Computed values

β-carborundum, oxygen–phosphorus complex (OC–PSi), 3C, Q = +1 e, C3v geometry by HSE06 at r2SCAN's lattice => mean distance from O to 3 Si neighbours (for the defect's O) 1.809 Å, mean distance from P to 3 C neighbours (for the defect's P) 1.843 Å